DFT results

NaLuS2 [R-3m], at 600 K | r2SCAN meta-GGA | lattice thermal conductivity along the a axis: 2.6 W/m-K | b-axis lattice thermal conductivity: 2.6 W/m-K | lattice thermal conductivity κ_l in the c direction: 1.1 W/m-K
Zr₃Ni₄Bi₂Sb₂ [I4̄2m, tetragonal] | r2SCAN meta-GGA | single-crystal elastic constant C11: 207 GPa | single-crystal elastic constant C12: 64.8 GPa | single-crystal elastic constant C13: 65.2 GPa | single-crystal elastic constant C33: 201 GPa | single-crystal elastic constant C44: 58.2 GPa | single-crystal elastic constant C66: 62.0 GPa
Na₅Er₄Si₄O₁₆F [I4̄, tetragonal] | r2SCAN meta-GGA | ε_s: 11.2
delta-SrSiO₃, hole transport | r²SCAN + SOC | Seebeck coefficient S at T = 900 K and doping concentration 1e+18 cm⁻³: 748 μV/K | Seebeck coefficient S at T = 900 K and doping concentration 1e+19 cm⁻³: 550 μV/K | Seebeck coefficient S at T = 900 K and doping concentration 1e+20 cm⁻³: 351 μV/K | Seebeck coefficient S at T = 900 K and doping concentration 1e+21 cm⁻³: 146 μV/K
beta-SiB₃, hole transport | r²SCAN + SOC | Seebeck coefficient S at T = 600 K and doping concentration 1e+18 cm⁻³: 630 μV/K | Seebeck coefficient S at T = 600 K and doping concentration 1e+19 cm⁻³: 433 μV/K | Seebeck coefficient S at T = 600 K and doping concentration 1e+20 cm⁻³: 250 μV/K | Seebeck coefficient S at T = 600 K and doping concentration 1e+21 cm⁻³: 129 μV/K
HfNiSi [Pnma], holes | HSE06 + SOC | Seebeck coefficient S at T = 900 K and doping concentration 1e+18 cm⁻³: -36 μV/K | Seebeck coefficient S at T = 900 K and doping concentration 1e+19 cm⁻³: -35 μV/K | Seebeck coefficient S at T = 900 K and doping concentration 1e+20 cm⁻³: -23 μV/K | Seebeck coefficient S at T = 900 K and doping concentration 1e+21 cm⁻³: 49 μV/K
BeZnSn₂As₄ [I4̄, tetragonal] | r2SCAN meta-GGA (remark: signs depend on the cell's orientation) | piezoelectric polarisation per unit strain, e14: -0.08 C/m² | piezoelectric polarisation per unit strain, e15: 0.02 C/m² | piezoelectric polarisation per unit strain, e31: 0.01 C/m² | piezoelectric polarisation per unit strain, e36: -0.07 C/m²
Rb2GeSi3O9 [P63/m] | r2SCAN meta-GGA (remark: without LO-TO splitting) | top zone-centre optical mode: 1181 cm-1